First-principles data

B2GP-PLYP-D3(BJ)//ωB97X-D3(BJ) gives the gas-phase atomization of SnO to Sn + O (remark: not checked against measurements; an atom's spin-orbit lowering may be too small) a bond dissociation energy (BDE) at 0 K of 5.51 eV.

PBE0-D3(BJ)//ωB97X-D3(BJ) gives the gas-phase dissociation SeCl(SMe) → SeCl + SMe (remark: not checked against measurements) a bond dissociation energy (BDE) at 0 K of 2.47 eV.

CCSD(T)//ωB97X-D3(BJ) predicts that gas-phase NHBr fragmenting into NH and atomic bromine (remark: not checked against measurements) has a bond dissociation energy (BDE) at 0 K of 2.09 eV.

CCSD(T)//ωB97X-D3(BJ) gives gas-phase LuH2 fragmenting into LuH and atomic hydrogen (remark: not checked against measurements) a bond dissociation energy (BDE) at 0 K of 2.16 eV.

ωB97M-V//ωB97X-D3(BJ) gives the gas-phase dissociation Al(nBu)Cl2 → Al(nBu)Cl + Cl (remark: not checked against measurements) a bond dissociation energy (BDE) at 0 K of 5.22 eV.

r2SCAN-D4//ωB97X-D3(BJ) gives the gas-phase dissociation CuCp(NH3) → CuCp + NH3 (remark: not checked against measurements) a bond dissociation energy (BDE) at 0 K of 1.67 eV.

CCSD(T)//ωB97X-D3(BJ) gives gas-phase FeCl2(CO) fragmenting into FeCl(CO) and atomic chlorine (remark: not checked against measurements) a bond dissociation energy (BDE) at 0 K of 3.64 eV.

r2SCAN-D4//ωB97X-D3(BJ) gives the gas-phase dissociation Y(EtCp)3 → Y(EtCp)2 + EtCp (remark: not checked against measurements) a bond dissociation energy (BDE) at 0 K of 3.82 eV.